Simulation summary

According to r²SCAN on HSE06 geometries, the Os_{i} defect in diamond cubic elemental silicon in Fd-3m (charge -1, spin 1/2, about D2d symmetry, nucleus: Si with 4 Si at 2.35 to 2.36 Å, 5.95 Å from the atom with the most spin, mean of 4 alike) (remark: the isotropic part lacks core polarization) has a ²⁹Si Fermi contact term of 3.10 MHz and an anisotropic ²⁹Si hyperfine constant b (A∥ = a + 2b) of -0.23 MHz.